Computed values

- Ga1 P1 S3 Se1 (P2$_{1}$/c, no. 14): r2SCAN+rVV10 D$_{calc}$ 3.18 g/cm^3, ΔE vs. competing phases 14 meV per atom, cohesive energy 3.55 eV per atom
- Cs2 F2 H2 Sr1 (Pbam, no. 55): r2SCAN+rVV10 D$_{calc}$ 3.81 g/cm^3, ΔE vs. competing phases 81 meV per atom, cohesive energy 3.35 eV per atom
- scandium titanium iridium boride Sc$_{2}$TiIr$_{5}$B$_{2}$ (P4/mbm, no. 127): r2SCAN D$_{calc}$ 13.67 g/cm^3, ΔE vs. competing phases -30 meV per atom, cohesive energy 7.05 eV per atom, N(E$_{F}$) 0.24 per eV per atom
- O13 Te4 V2 (P2$_{1}$/c, no. 14): r2SCAN+D4 D$_{calc}$ 4.84 g/cm^3, ΔE vs. competing phases 10 meV per atom
- potassium silver tin telluride K$_{2}$Ag$_{2}$SnTe$_{4}$ (Fmm2, no. 42): r2SCAN+rVV10 D$_{calc}$ 5.39 g/cm^3, ΔE vs. competing phases 1 meV per atom, cohesive energy 3.00 eV per atom [observed: K2Ag2SnTe4 (tetragonal): density = 5.417 g/cm³ (single crystal, calculated from X-ray cell)]
- Zr$_{6}$CoAl$_{2}$ intermetallic (P$\bar{6}$2m, no. 189): PBEsol D$_{calc}$ 6.24 g/cm^3, N(E$_{F}$) 1.23 per eV per atom [observed: density = 6.08 g/cm³ (β1-K2UF6 type, X-ray density, X-ray powder diffraction)]
- barium silver antimonide BaAg$_{3}$Sb$_{2}$ (P6/mmm, no. 191): r2SCAN D$_{calc}$ 7.43 g/cm^3, cohesive energy 2.85 eV per atom, N(E$_{F}$) 0.438 per eV per atom
- YGaBr (P-3m1): r2SCAN+rVV10 D$_{calc}$ 5.14 g/cm^3, ΔE vs. competing phases -45 meV per atom, cohesive energy 4.38 eV per atom, N(E$_{F}$) 0.18 per eV per atom
- RbZn2Bi2 (I4/mmm): r2SCAN+rVV10 D$_{calc}$ 7.06 g/cm^3, ΔE vs. competing phases 0 meV per atom, cohesive energy 2.08 eV per atom, N(E$_{F}$) 0.21 per eV per atom
- As4 Cl1 Na1 O6 (C2/m, no. 12): r2SCAN+rVV10 D$_{calc}$ 3.77 g/cm^3, ΔE vs. competing phases 36 meV per atom, cohesive energy 4.06 eV per atom
- B1 yttrium monoarsenide: r2SCAN D$_{calc}$ 5.51 g/cm^3, N(E$_{F}$) 0.08 per eV per atom [observed: density = 5.59 g/cm³ (cubic)]
- Ge1 Li4 O6 Ti1 (Cm, no. 8): r2SCAN D$_{calc}$ 3.13 g/cm^3, cohesive energy 5.12 eV per atom
- Au1 Br2 Cl2 I1 (P$\bar{1}$, no. 2): rev-vdW-DF2 D$_{calc}$ 5.09 g/cm^3, ΔE vs. competing phases 26 meV per atom
- CaSnO$_{3}$ (calcium tin oxide) (R3c, no. 161): r2SCAN D$_{calc}$ 5.43 g/cm^3, ΔE vs. competing phases 27 meV per atom, cohesive energy 5.25 eV per atom [observed: CaSnO3 (perovskite type, Pnma): density = 5.572 g/cm³ (X-ray cell volume)]
- lithium zinc silicide Li$_{2}$ZnSi (P6$_{3}$/mmc, no. 194): r2SCAN D$_{calc}$ 2.86 g/cm^3, ΔE vs. competing phases -45 meV per atom, cohesive energy 2.64 eV per atom, N(E$_{F}$) 0.08 per eV per atom
- PtI2 (P21/c): r2SCAN+D4 D$_{calc}$ 7.67 g/cm^3, ΔE vs. competing phases 46 meV per atom
- TeSeO4 (P-4): r2SCAN D$_{calc}$ 4.74 g/cm^3, ΔE vs. competing phases 21 meV per atom, cohesive energy 3.57 eV per atom [observed: TeSeO4 (Cc): density = 4.927 g/cm³ (X-ray diffraction)]
- niobium technetium oxide NbTcO$_{6}$ (P1, no. 1): vdW-DF-cx D$_{calc}$ 4.51 g/cm^3, ΔE vs. competing phases 78 meV per atom
- lanthanum tungsten nitride La$_{3}$WN$_{5}$ (I4/mcm, no. 140): r2SCAN+rVV10 D$_{calc}$ 7.91 g/cm^3, ΔE vs. competing phases -22 meV per atom, cohesive energy 6.51 eV per atom
- lanthanum actinium telluride La$_{3}$AcTe$_{2}$ (I4mm, no. 107): r2SCAN+rVV10 D$_{calc}$ 7.55 g/cm^3, ΔE vs. competing phases 41 meV per atom, cohesive energy 4.78 eV per atom, N(E$_{F}$) 0.90 per eV per atom
- chalcopyrite-type zinc tin antimonide: r2SCAN D$_{calc}$ 5.63 g/cm^3, ΔE vs. competing phases -38 meV per atom, cohesive energy 2.57 eV per atom [observed: density = 5.752 g/cm³ (chalcopyrite, X-ray)]
- anhydrite II (calcium sulphate): PBEsol D$_{calc}$ 2.98 g/cm^3 [observed: density = 2.95 g/cm³ (anhydrite, given as specific gravity)]
- barium zinc aluminum silicide BaZnAl$_{2}$Si (I4mm, no. 107): r2SCAN D$_{calc}$ 4.39 g/cm^3, cohesive energy 3.40 eV per atom, N(E$_{F}$) 0.272 per eV per atom
- niobium molybdenum carbide NbMo$_{2}$C (I4/mmm, no. 139): r2SCAN D$_{calc}$ 8.87 g/cm^3, cohesive energy 6.62 eV per atom, N(E$_{F}$) 0.383 per eV per atom